Calculated properties

## GaGeSr2 (space group P21/m)
r²SCAN results
elastic constant (C46): 3.6 GPa

## RbKGeSeS2 (space group C2/m)
r²SCAN+rVV10 results
elastic constant (C44): 3.0 GPa
elastic constant (C55): 15.9 GPa
elastic constant (C66): 5.2 GPa
elastic constant (C15): 7.9 GPa
elastic constant (C25): 0.2 GPa
elastic constant (C35): -3.5 GPa

## GaMn6Sn5Zr (space group P-6m2)
r²SCAN results
elastic constant (C11): 134 GPa
elastic constant (C12): 28.2 GPa
elastic constant (C13): 34.5 GPa
elastic constant (C33): 176 GPa
elastic constant (C44): 54.2 GPa

## Ca3Fe6Sn2O16 (space group Pm)
r²SCAN+U results
elastic constant (C44): 82.1 GPa
elastic constant (C55): 70.9 GPa
elastic constant (C66): 58.0 GPa
elastic constant (C15): 2.9 GPa
elastic constant (C25): -6.0 GPa
elastic constant (C35): -5.1 GPa

## hexahydroborite (Ca[B(OH)4]2·2H2O)
r²SCAN+rVV10 results
elastic constant (C44): 33.8 GPa
elastic constant (C55): 13.8 GPa
elastic constant (C66): 12.7 GPa
elastic constant (C15): -1.7 GPa
elastic constant (C25): -7.6 GPa
elastic constant (C35): -3.1 GPa

## BaF6Zn2 (space group C2/m)
r²SCAN results
elastic constant (C46): 4.5 GPa

## Mg(IO3)2 (space group P21)
r²SCAN results
elastic constant (C11): 101 GPa
elastic constant (C12): 19.5 GPa
elastic constant (C13): 23.1 GPa
elastic constant (C22): 27.0 GPa
elastic constant (C23): 28.9 GPa
elastic constant (C33): 102 GPa

## CoIn2La5 (space group Pbam)
r²SCAN results
elastic constant (C44): 26.3 GPa
elastic constant (C55): 22.9 GPa
elastic constant (C66): 11.4 GPa

## C6H21BN3P (space group Cc)
r²SCAN+rVV10 results
elastic constant (C44): 6.9 GPa
elastic constant (C55): 2.8 GPa
elastic constant (C66): 3.5 GPa
elastic constant (C15): 0.2 GPa
elastic constant (C25): -0.4 GPa
elastic constant (C35): -0.8 GPa

## IrScTi (space group Pnma)
r²SCAN results
elastic constant (C11): 178 GPa
elastic constant (C12): 106 GPa
elastic constant (C13): 107 GPa
elastic constant (C22): 205 GPa
elastic constant (C23): 121 GPa
elastic constant (C33): 192 GPa

## Ba4PdO6 (space group R-3c)
r²SCAN results
elastic constant (C11): 133 GPa
elastic constant (C12): 59.0 GPa
elastic constant (C13): 51.9 GPa
elastic constant (C33): 172 GPa
elastic constant (C44): 36.1 GPa
elastic constant (C14): 1.7 GPa

## AlMgRh4Sc2 (space group P4/mmm)
r²SCAN results
elastic constant (C11): 259 GPa
elastic constant (C12): 114 GPa
elastic constant (C13): 103 GPa
elastic constant (C33): 264 GPa
elastic constant (C44): 73.3 GPa
elastic constant (C66): 83.5 GPa